{"compound": "clean (1̄11)-oriented monoclinic ZrO₂ surface", "system": "surface O atom (bonded to H and 2 Zr; 0.1 Å above the adsorbate-free surface's top heavy atom) beside reacted acetylacetone (enol) (split into C5H7O2 (on Zr) and H (on O)), adsorbed at an areal density of 0.75/nm²", "method": "r2SCAN ΔSCF on r2SCAN+rVV10 geometries", "remark": "its lab check passed, but had no case like this; other products may be lower", "core-level O 1s binding energy (from the vacuum level of the adsorbate-free surface, calibrated to one measured line) [eV]": 536.64, "core-level O 1s binding-energy shift (relative to the substrate's own line) [eV]": 1.49, "initial-state part of the O 1s shift (relative to the substrate's own line) [eV]": 0.35, "final-state (screening) part of the O 1s shift (relative to the substrate's own line) [eV]": 1.14}
{"compound": "(101) face of alpha-cristobalite SiO₂ carrying 4.9 hydroxyls per square nanometre as single silanols", "system": "surface O atom (bonded to Si, and to Si of the adsorbate; 0.1 Å above the adsorbate-free surface's top heavy atom) beside the adsorbed product of the step O-SiMe2(NMe2)* + iPrOH → O-SiMe2(OiPr)* + HNMe2 (earlier: SiMe2(NMe2)2 binds at O-H and loses NMe2 as HNMe2), adsorbed at an areal density of 0.61/nm²", "method": "HSE06 ΔSCF on r2SCAN+rVV10 geometries", "remark": "its lab check passed, but had no case like this; the product may have lower forms", "core-level O 1s binding energy (from the vacuum level of the adsorbate-free surface, calibrated to one measured line) [eV]": 537.82, "core-level O 1s binding-energy shift (relative to the substrate's own line) [eV]": -0.13}
{"compound": "a-Al₂O₃ functionalized with OH at 7.2 groups/nm²", "system": "surface O atom (bonded to 2 H and Al; donating an H bond to Cl; 0.1 Å below the adsorbate-free surface's top heavy atom) beside reacted SiMeCl3 (split into CH3Cl2Si (on O) and Cl (with no bond to the surface)), adsorbed at an areal density of 0.90/nm²", "method": "HSE06 ΔSCF on r2SCAN+rVV10 geometries", "remark": "its lab check passed, but had no case like this; one small patch, and a learned potential made the glass; the surface is metastable, as it has a lower form; other products may be lower", "core-level O 1s binding energy (from the vacuum level of the adsorbate-free surface, calibrated to one measured line) [eV]": 539.42, "core-level O 1s binding-energy shift (relative to the substrate's own line) [eV]": 3.43}
{"compound": "amorphous InGaZnO4 with 6.9 OH per nm²", "system": "O atom (in CH4GaO; bonded to H and Ga, and to Ga of the surface) of the adsorbed product of the step O-GaMe2* + H2O → O-GaMe(OH)* + CH4 (earlier: GaMe3 binds at O-H and loses Me as CH4), coverage 0.86 per nm²", "method": "PBEsol ΔSCF on r2SCAN+rVV10 geometries", "remark": "its lab check passed, but had no case like this; one small patch, and a learned potential made the glass; the surface is metastable, as it has a lower form; the product may have lower forms", "core-level O 1s binding energy (from the vacuum level of the adsorbate-free surface, calibrated to one measured line) [eV]": 537.59, "core-level O 1s binding-energy shift (relative to the substrate's own line) [eV]": 2.95}
{"compound": "clean RuAl(110) slab", "system": "O atom (in C5CrO5; bonded to C and Cr) of reacted Cr(CO)6 (split into C5CrO5 (on Al and Ru) and CO (on Al and Ru)), adsorbed at an areal density of 1.00/nm²", "method": "r2SCAN ΔSCF on r2SCAN+rVV10 geometries", "remark": "its lab check passed, but had no case like this; other products may be lower", "core-level O 1s binding energy (from the Fermi level, calibrated to one measured line) [eV]": 530.95}
{"compound": "clean (001)-oriented monoclinic HfO₂ surface", "system": "surface O atom (bonded to H and 2 Hf; donating an H bond to S; 0.1 Å above the adsorbate-free surface's top heavy atom) beside reacted H2S (split into SH (on Hf) and H (on O)), adsorbed at an areal density of 0.95/nm²", "method": "PBEsol ΔSCF on r2SCAN+rVV10 geometries", "remark": "its lab check passed, but had no case like this; the surface is metastable, as it has a lower form; other products may be lower", "core-level O 1s binding energy (from the vacuum level of the adsorbate-free surface, calibrated to one measured line) [eV]": 537.41, "core-level O 1s binding-energy shift (relative to the substrate's own line) [eV]": 1.22}
{"compound": "In₂O₃(111) (bixbyite, clean surface)", "system": "O atom (in C5H7O2; bonded to C, and to In of the surface; one of 2 alike) of reacted acetylacetone (enol) (split into C5H7O2 (on In) and H (on O)), adsorbed at an areal density of 0.56/nm²", "method": "r2SCAN ΔSCF on r2SCAN+rVV10 geometries", "remark": "other products may be lower", "core-level O 1s binding energy (from the vacuum level of the adsorbate-free surface, calibrated to one measured line) [eV]": 536.75, "core-level O 1s binding-energy shift (relative to the substrate's own line) [eV]": 1.81, "initial-state part of the O 1s shift (relative to the substrate's own line) [eV]": 0.74, "final-state (screening) part of the O 1s shift (relative to the substrate's own line) [eV]": 1.07}
{"compound": "Mo(110) surface with a 1/2 ML (2×1) oxygen overlayer in threefold sites", "system": "O atom (bonded to C, and to 2 Mo of the surface; O-C 1.19 Å, O-surface Mo 2.36 to 2.58 Å) of intact adsorbed W(CO)6, adsorbed at an areal density of 0.89/nm²", "method": "RPBE ΔSCF on r2SCAN+rVV10 geometries", "remark": "its lab check passed, but had no case like this; at best metastable, as a reacted form is lower", "core-level O 1s binding energy (from the Fermi level, calibrated to one measured line) [eV]": 532.56}
{"compound": "Si(111), with one H on each top Si atom", "system": "O atom (bonded to Ru, and to Si of the surface; one of 2 alike) of intact adsorbed RuO4, coverage 0.87 per nm²", "method": "PBEsol ΔSCF on r2SCAN+rVV10 geometries", "remark": "its lab check passed, but had no case like this; at best metastable, as a reacted form is lower; a bond of the surface opens; less sure, as electrons probably drifted into a level that the hole pulls down", "core-level O 1s binding energy (from the vacuum level of the adsorbate-free surface, calibrated to one measured line) [eV]": 535.76}